Calculated properties

Formula	Symmetry	System	Theory	Remark	γ_surf [J/m²]
Bi12In3WO28	P1	(11-1) surface	r2SCAN	-	0.52
Ti2MoZn intermetallic	No. 123	(1 0 2)-oriented surface	r2SCAN	-	2.16
ordered Mg0.25Zn0.75Te0.0625S0.9375	No. 160	(11-20)-oriented surface	r2SCAN	-	0.94
Ca2Au2Bi	P4/mbm	(201) surface	r²SCAN+rVV10	-	0.79
calcium gallium silicide Ca3Ga3Si2	No. 63	(0 4 1)-oriented surface	r2SCAN	perhaps lowered by a distortion	0.78
titanium germanide Ti2Ge	No. 62	(1 0 2)-oriented surface	r2SCAN	-	2.00
bismuth aluminum sulfide BiAl2S4	No. 126	(2 1 0)-oriented surface	r²SCAN+rVV10	-	0.48
Mn4Fe2Ga3 intermetallic	No. 139	(1 0 5)-oriented surface	r2SCAN	-	1.44
BaCu9Si4	I4/mcm	(101) surface	r2SCAN	-	1.42
MgHfIr2 intermetallic	No. 225	(1 1 1)-oriented surface	r2SCAN	-	2.65
eta-OZn3Zr3	-	(1 1 0)-oriented surface	PBEsol	-	1.78
indium iridium selenide In7IrSe20	No. 1	(1 0 0)-oriented surface	r²SCAN+rVV10	-	0.25